Calculated properties

* Sn in I4/mmm: r²SCAN+rVV10 modulus of rigidity (G) 15 GPa, E 42 GPa; vs experiment: Sn (I41/amd): shear modulus 20.8 GPa (polycrystal, rolled); Sn (β, I41/amd): Young's modulus 49.9 GPa (293 K)
* Cu15Mg8GaSi8Se24S8 in P1: r²SCANh formation energy from the elements -0.72 eV atom⁻¹
* Cd2GeI4Cl2 in P-3m1: r²SCAN+rVV10 ρ_calc 5.07 g/cm³, ΔE vs. competing phases 32 meV/atom, cohesive energy (E_coh) 2.47 eV atom⁻¹
* gallium iridium oxide GaIr2O6 in Cmmm: r²SCAN net magnetization 0.00 Bohr magnetons per atom
* InSi4S in R-3m: HSE06 calculated min. direct gap 2.01 eV, bandgap calculated with spin–orbit coupling (SOC) 1.43 eV
* SrLaCuGaO5 in Cm: r²SCAN bulk modulus K 123 GPa
* KSr15Ir8Ta8O48 in R3: r²SCAN atomic volume 12.6 Å³ per atom
* LiPt4CuZnAl in P4/mmm, (113) slab: PBEsol surface energy 1.70 J m⁻²
* Pa2UTa3C6 in P63/mcm: r²SCAN maximum on-site magnetic moment 1.02 μB, magnetization 0.09 T, modulus of the electron spin polarization P(EF) 50 %, energy by which FM order is favored over the best competing order 17 meV per magnetic atom
* lanthanum copper telluride LaCuTe2 in Pnma: r²SCAN+rVV10 ρ_calc 6.79 g/cm³, ΔE vs. competing phases 41 meV/atom, cohesive energy (E_coh) 4.53 eV atom⁻¹
* Ba3Ge2N4 in C2/m: r²SCAN formation energy from the elements -0.54 eV atom⁻¹
* Sc2VC2 in P-3m1, interstitial H: r²SCAN Eb of one added H atom 1.10 eV, volume occupied by a single inserted H atom -0.5 Å3, total magnetic moment of the cell with one extra H atom relative to the pristine cell 0.00 μB
* KSr7As3Te3 in R3, neutral missing Te atom (VTe): r²SCAN+rVV10 M_tot(with vacancy) − M_tot(pristine) 0.00 μB
* Zn3BeO4 in Pmn21: r²SCAN+rVV10 ρ_calc 5.43 g/cm³, ΔE vs. competing phases 20 meV/atom, cohesive energy (E_coh) 4.50 eV atom⁻¹
* Pd2Cu intermetallic in Immm, (011) slab: r²SCAN surface energy 1.74 J m⁻²
* cadmium titanium telluride Cd14TiTe16 in P-42m, (103) slab: r²SCAN+rVV10 surface energy 0.39 J m⁻²